Crystal	Symmetry	Functional	Remark	Formation energy [eV per atom]
Co2Cu	P2/m	r2SCAN	doubtful: it includes the strain energy of another functional's geometry	0.11
HfTa2W8	C2/m	vdW-DF-cx	doubtful: it includes the strain energy of another functional's geometry	-0.04
C16H15	P-1	r2SCAN+D3(BJ)	-	-0.10
Cd3SnSi2O8	C2/m	PBEsol	-	-1.72
Ba4O2TeSe	Amm2	LDA	doubtful: it includes the strain energy of another functional's geometry	-2.27
HfWAg	P4/nmm	LDA	doubtful: it includes the strain energy of another functional's geometry	-0.06
Na3LuCl6	R3	PBEsol	-	-2.02
Lu2NiGa	P4/mmm	MACE-MPA-0 (machine-learned potential)	-	-0.55